formula; case; theory; remark; result
*SiCl₂CH₃ → *CH₃ + *SiCl₂ on the Si-terminated (101̄2) facet of TaSi₂; -; r2SCAN+rVV10//rev-vdW-DF2; not checked against measurements; reaction energy (each species adsorbed separately) -0.01 eV
H loss from Si₂H₆* to give SiH₃SiH₂* and H* on the Si-terminated (210) facet of TiSi (axis convention b < c < a); -; rev-vdW-DF2; "not checked against measurements; an adsorbate has partly split"; reaction energy (each species adsorbed separately) -0.30 eV
amorphous SiO2 with 4.1 OH per nm², carrying the product of O-H* + Mo(C6H6)2 → O-Mo(C6H6)(C6H6·H)*; reaction Mo(C6H6)(C6H6·H)* + H2 → Mo(C6H6·H)(H2)* + C6H6 (with further changes of bonds, with the co-reactant's H-H bond parted), lateral cell area: 1.45 nm²; r2SCAN+rVV10; "not checked against measurements; one patch of a glass that a learned potential made; other bonds change too; the precursor's own reaction is doubtful; the slab has a lower form"; reaction energy (from the separated reactants to the separated products) 1.17 eV
splitting of Al(CH₃)₂F* into co-products Al(CH₃)F* and CH₃* on the (110) face of tungsten; -; r2SCAN+rVV10//rev-vdW-DF2; "this method puts whole depositions too far uphill; a bond is so stretched that an adsorbate may be little more than its pieces"; reaction energy (each species adsorbed separately) -0.43 eV
Si(110) with H termination away from the reaction site; reaction Ge2H6(g) → GeH3* + GeH3* (dissociative adsorption) at two bonded surface atoms (bare Si and bare Si), 1.25 nm² slab cell; HSE06-D3(BJ)//r2SCAN+rVV10 with a ωB97M-V cluster correction; "not checked against measurements; other bonds change too; the product isn't quite the equation's"; reaction energy (from the separated reactants to the product) -1.26 eV
H-elimination step cyclo[C(CHC)CCHCHCH]* → cyclo[C(CHC)CCCHCH]* + H* on an Ir(111) slab; -; r2SCAN+rVV10//rev-vdW-DF2; not checked against measurements; reaction energy (each species adsorbed separately) 0.55 eV
reaction Al(CH3CH(CH2)CH3)3Cl* → Al(CH3CH(CH2)CH3)2Cl* + CH3CH(CH2)CH3* on Al-terminated γ-TiAl(110); -; RPBE//rev-vdW-DF2; this method puts whole depositions too far uphill; reaction energy (each species adsorbed separately) -0.28 eV
the reaction CH3C(CH2)N* → CH3C(CH)N* + H* on Co/Si-terminated CoSi(100); -; RPBE//rev-vdW-DF2; not checked against measurements; reaction energy (each species adsorbed separately) 0.31 eV